| crystal | symmetry | case | functional | remark | theoretical electronic band gap [eV] | lab value |
|---|---|---|---|---|---|---|
| Y3RhGa3Si2 | P-62m | - | HSEsol | - | 0.00 | - |
| In2Al2GaP4As | Imm2 | - | GGA-PBEsol | - | 1.26 | - |
| C | Fd-3m | uniaxial strain ∥ [110]: -0.5% | v2-sregTM | - | 4.10 | unstrained C (diamond, Fd-3m): band gap = 5.4 eV (298 K) |
| wurtzite AlP | P6_3mc | - | GGA-PBEsol | - | 1.83 | AlP (phase not stated): band gap = 2.5 eV (indirect, at low temperature) |
| TaNb2SiC4 | P3m1 | at 4.5 GPa | HSE | - | 0.00 | - |
| PdSiS3 | C2/m | - | HSE | - | 2.34 | - |
| CdBe4S2Se3 | Imm2 | - | HSE | - | 3.15 | - |
| delafossite AgInO2 | R-3m | uniaxial strain ∥ [11-20]: -3% | HSE | - | 1.59 | unstrained AgInO2 (α, delafossite, R-3m): band gap = 1.92 eV |
| YPd2AlGa2 | P-3m1 | - | HSE | - | 0.00 | - |
| Cs3Li3Sb2 | R-3m | - | GGA-PBEsol | - | 1.12 | - |
| Ti2S4Br3Cl | P1 | - | r²SCAN | - | 1.05 | - |
| FeAu7 | Fm-3m | - | GGA-PBEsol | not the ground state | 0.00 | - |